AgCuIn2S4 (I-42m, No. 121), copper on the silver site, in the growth that favours it most / r2SCAN with HSE06 band edges / midgap formation energy 0.03 eV
Ca2SnO4 (Imma, No. 74), missing tin atom, in the growth that favours it most / r2SCAN with HSE06 band edges (remark: further charges may be stable) / midgap formation energy 5.87 eV